Crystal	Space group	Case	Functional	Remark	Result
Al3PAs2	P3m1, no. 156	neutral As-site vacancy (V_As) (site 1 of 2), 54-atom supercell	RPBE	doubtful	total spin magnetic moment of the cell 0.968 μB
ordered InTe0.5Se0.5	R3m, no. 160	2D form, 3 monolayers	HSE06@PBE	doubtful	conduction band minimum below the vacuum level 4.10 eV
AlIn3N4	Pm-3m	-	PBE	doubtful: the cell and its end members may not have kept one structure	ΔE_mix vs. Fm-3m AlN and Fm-3m InN 192.5 meV atom⁻¹
ordered AlP0.75As0.25	R3m, no. 160	neutral As-site vacancy (V_As), 32-atom cell, chemical potentials of the pure elements	LDA	doubtful: it includes the strain energy of another functional's geometry	formation energy 4.05 eV
ZrSrO2(11-20) surface	R3m, no. 160	3.6-Å-thick slab	r2SCAN	-	vacuum work function 2.61 eV
wurtzite BP(10-10) surface	-	8.3-Å-thick slab	LDA	-	conduction band minimum below the vacuum level 4.69 eV
Sn2GeSe6	C2/m, no. 12	neutral Ge antisite on the Se site (Ge_Se) (next to 1 Ge and 2 Sn), 27-atom cell, chemical potentials of the pure elements	PET-OMAD-S+D3(BJ) (machine-learned potential)	-	formation energy 0.57 eV
sudovikovite (PtSe2)	-	2D form, 2 monolayers	rev-vdW-DF2	-	⟨dNN⟩ 2.524 Å; separation of the outermost nuclei along the surface normal 7.843 Å
CuAgGeSe3	Cm, no. 8	-	PBE	-	ΔHf -0.22 eV per atom
HgMg2S2Se	P3m1, no. 156	Sb substitutional on Se (Sb_Se), substituted fraction x = 1/4	RPBE	doubtful: the moment doesn't fit the electron count, so bands are partly filled on this k-mesh	total spin magnetic moment of the cell 0.555 μB; maximum local spin moment 0.217 μB
ordered SnS1.75Se0.25	P3m1, no. 156	As substitutional on S (As_S) (site 3 of 7), substituted fraction x = 1/21	r2SCAN+D3(BJ)	-	unit-cell parameter a 3.705 Å; unit-cell parameter c 23.58 Å; avg. dopant–NN distance (3 neighbors) 2.659 Å; ΔV_atom/V_atom -0.096 %
NiZnInSb	P3m1	(11-20) surface, 8.5 Å film	PBE	-	surface energy per unit area 0.76 J m⁻²